Compound & Space group & Method & Remark & Calculated energy band gap [eV] \\
\hline
As$_{2}$BiHoO$_{8}$ & I$\bar{4}$m2 & DFT-HSE06 & 4f levels left out & 4.79 \\
CuSiPS & R3m & HSE06+D3 & - & 0.93 \\
InNaO$_{8}$W$_{2}$ & P2/c & PBE0 & - & 5.60 \\
AlAs$_{3}$Sr$_{3}$ & Cmce & an optimally tuned hybrid with spin-orbit coupling & - & 1.83 \\